Simulation summary

Within r²SCAN, BaLa2O4 (Cmcm, no. 63) is found to have a ratio of bulk to shear moduli (K/G) of 2.80, a P-wave velocity V_P of 4.86 km s⁻¹, a S-wave velocity V_S of 2.39 km s⁻¹, a Debye velocity of 2.68 km s⁻¹, a Debye characteristic temperature of 303 K and a minimum lattice contribution to the thermal conductivity of 0.77 W m-1 K-1.
Within r²SCAN, alpha-AgF2 (Pbca, no. 61) is found to have a ratio of bulk to shear moduli (K/G) of 2.76, a P-wave velocity V_P of 3.81 km s⁻¹, a S-wave velocity V_S of 1.89 km s⁻¹, a Debye velocity of 2.12 km s⁻¹, a Debye characteristic temperature of 262 K and a minimum lattice contribution to the thermal conductivity of 0.73 W m-1 K-1.
LaCu2InSi (P4/nmm, no. 129) was studied in r²SCAN (remark: metallic, and in good metals electrons carry most of the heat), where its ratio of bulk to shear moduli (K/G) equals 1.69, its P-wave velocity V_P equals 4.89 km s⁻¹, its S-wave velocity V_S equals 2.81 km s⁻¹, its Debye velocity equals 3.12 km s⁻¹, its Debye characteristic temperature equals 348 K and its minimum lattice contribution to the thermal conductivity equals 0.82 W m-1 K-1.
Cr2(PO4)Br (P21/c, no. 14) was studied in r2SCAN+U, where its ratio of bulk to shear moduli (K/G) equals 1.89, its P-wave velocity V_P equals 5.45 km s⁻¹, its S-wave velocity V_S equals 3.04 km s⁻¹, its Debye velocity equals 3.38 km s⁻¹, its Debye characteristic temperature equals 413 K and its minimum lattice contribution to the thermal conductivity equals 1.1 W m-1 K-1.
Zr2ZnAs (Amm2) was studied in r²SCAN (remark: metallic, and in good metals electrons carry most of the heat), where its ratio of bulk to shear moduli (K/G) equals 1.88, its P-wave velocity V_P equals 5.54 km s⁻¹, its S-wave velocity V_S equals 3.09 km s⁻¹, its Debye velocity equals 3.44 km s⁻¹, its Debye characteristic temperature equals 387 K and its minimum lattice contribution to the thermal conductivity equals 0.93 W m-1 K-1.
V4Cr3Rh (P4/mmm, no. 123) was studied in r²SCAN (remark: metallic, and in good metals electrons carry most of the heat), where its ratio of bulk to shear moduli (K/G) equals 1.59, its P-wave velocity V_P equals 6.07 km s⁻¹, its S-wave velocity V_S equals 3.55 km s⁻¹, its Debye velocity equals 3.93 km s⁻¹, its Debye characteristic temperature equals 499 K and its minimum lattice contribution to the thermal conductivity equals 1.3 W m-1 K-1.
Ca2MgPd4Sb3 (P-4m2, no. 115) was studied in r²SCAN (remark: metallic, and in good metals electrons carry most of the heat), where its ratio of bulk to shear moduli (K/G) equals 4.51, its P-wave velocity V_P equals 3.97 km s⁻¹, its S-wave velocity V_S equals 1.64 km s⁻¹, its Debye velocity equals 1.86 km s⁻¹, its Debye characteristic temperature equals 198 K and its minimum lattice contribution to the thermal conductivity equals 0.52 W m-1 K-1.
Within r²SCAN, Pd3AuAs8 (R-3, no. 148) (remark: metallic, and in good metals electrons carry most of the heat) is found to have a ratio of bulk to shear moduli (K/G) of 2.05, a P-wave velocity V_P of 4.85 km s⁻¹, a S-wave velocity V_S of 2.63 km s⁻¹, a Debye velocity of 2.94 km s⁻¹, a Debye characteristic temperature of 329 K and a minimum lattice contribution to the thermal conductivity of 0.80 W m-1 K-1.
Y3CoCu (C2/m, no. 12) was studied in r²SCAN (remark: metallic, and in good metals electrons carry most of the heat), where its ratio of bulk to shear moduli (K/G) equals 2.92, its P-wave velocity V_P equals 3.62 km s⁻¹, its S-wave velocity V_S equals 1.76 km s⁻¹, its Debye velocity equals 1.97 km s⁻¹, its Debye characteristic temperature equals 204 K and its minimum lattice contribution to the thermal conductivity equals 0.48 W m-1 K-1.
Within r²SCAN, Sr4Zn3Si5 (P-6m2, no. 187) (remark: metallic, and in good metals electrons carry most of the heat) is found to have a ratio of bulk to shear moduli (K/G) of 1.41, a P-wave velocity V_P of 5.12 km s⁻¹, a S-wave velocity V_S of 3.09 km s⁻¹, a Debye velocity of 3.41 km s⁻¹, a Debye characteristic temperature of 354 K and a minimum lattice contribution to the thermal conductivity of 0.76 W m-1 K-1.
Within r²SCAN, BeSeO3·H2O (P212121) is found to have a ratio of bulk to shear moduli (K/G) of 1.08, a P-wave velocity V_P of 4.46 km s⁻¹, a S-wave velocity V_S of 2.87 km s⁻¹, a Debye velocity of 3.15 km s⁻¹, a Debye characteristic temperature of 432 K and a minimum lattice contribution to the thermal conductivity of 1.2 W m-1 K-1.
Within r²SCAN, KLa2NbO6 (C2/m, no. 12) is found to have a ratio of bulk to shear moduli (K/G) of 2.10, a P-wave velocity V_P of 5.51 km s⁻¹, a S-wave velocity V_S of 2.98 km s⁻¹, a Debye velocity of 3.32 km s⁻¹, a Debye characteristic temperature of 394 K and a minimum lattice contribution to the thermal conductivity of 1.0 W m-1 K-1.